First-principles data

- bare Mo(110), tricarbonyl(trimethylenemethane)ruthenium adsorbed on a full inhibitor layer of acetylacetone (enol) (bound by Hacac → C5H7O2* + ½ H2; 3.3 per nm²), 1.54 nm² cell, gas at 10 Pa: transition-state theory on rev-vdW-DF2//r²SCAN+rVV10 (remark: not checked against measurements; with estimated vibrations) log10(equilibrium coverage) of the molecularly adsorbed species at 250 °C, as a fraction of sites and with reactions neglected -10.2
- InGaZnO4 in the amorphous phase, O atom (bonded to 2 Ga and 1 Zn; 3.92 Å from the defect) at interstitial H (charge -1; as a hydroxyl; nearest metals Zn at 2.3 Å, Zn at 2.5 Å, Zn at 2.6 Å, In at 2.7 Å and Ga at 3.3 Å): HSE06 on r²SCAN geometries (remark: such values missed their lab check; a learned potential made the glass; it may ionize in a larger cell; metals trap two of the electrons, and in HSE06 such forms are almost never as stable as charge +1) ¹⁷O quadrupole coupling C_Q (eQV_zz/h) 5.62 MHz